Simulation summary

The Re$_{\mathrm{Al}}$ defect in wurtzite aluminum nitride (charge +2, spin 1, about C3v symmetry, nucleus: Al with 4 N at 1.85 to 1.97 Å, 3.05 Å from the atom with the most spin, mean of 3 alike) was studied in r²SCAN on HSE06 geometries (remark: the isotropic part lacks core polarization), where its isotropic component of the aluminum-27 hyperfine interaction equals 16.5 MHz and its ²⁷Al dipolar hyperfine coupling b (A$_{∥}$ = a$_{iso}$ + 2b) equals 1.45 MHz.
Within PBEsol on HSE06 geometries, Ni on Al's site in alpha-Al2O3 (space group R-3c) (charge -1, spin 1, about C3 symmetry, nucleus: Al with 6 O at 1.86 to 1.98 Å, 3.49 Å from the atom with the most spin, mean of 3 alike) (remark: the isotropic part lacks core polarization) is found to have an isotropic component of the aluminum-27 hyperfine interaction of 0.40 MHz and a ²⁷Al dipolar hyperfine coupling b (A$_{∥}$ = a$_{iso}$ + 2b) of 0.49 MHz.